Computed values

HSE06+BSE run on monoclinic lanthanum lutetium oxide (space group P2/c), superlattice, 2/2 stacking finished: BSE refractive index at 589 nm = 2.170
HSE06+BSE run on monoclinic ZnMgPN3 (space group Cm), superlattice, 1/1 stacking finished: BSE refractive index at 589 nm = 2.245